monoclinic Sr4GeTeI2 (No. 10), +1.5% uniaxial strain along [100]
functional: DFT-r2SCAN
unit-cell parameter a: 8.428 Å
unit cell dimension b: 4.729 Å
lattice parameter c: 8.353 Å
D_calc: 4.260 g/cc
mean distance to the closest neighbouring atom: 3.230 Å
d_min(I–first shell): 3.510 Å

orthorhombic Hg2Cd2SeTe3 (No. 25)
functional: DFT-r2SCAN
unit-cell parameter a: 4.580 Å
unit cell dimension b: 9.158 Å
lattice parameter c: 6.433 Å
D_calc: 6.694 g/cc
mean distance to the closest neighbouring atom: 2.761 Å

rhombohedral SrB2PtO6 (No. 148), at 8 GPa
functional: DFT-r2SCAN
unit-cell parameter a: 4.819 Å
lattice parameter c: 16.23 Å
D_calc: 6.110 g/cc
mean distance to the closest neighbouring atom: 1.536 Å
d_min(Sr–first shell): 2.437 Å
longest Sr–neighbour distance in the first coordination sphere: 2.437 Å

tetragonal Ga2SiTe (No. 122)
functional: DFT-r2SCAN
unit-cell parameter a: 5.908 Å
lattice parameter c: 11.83 Å
D_calc: 4.749 g/cc
mean distance to the closest neighbouring atom: 2.485 Å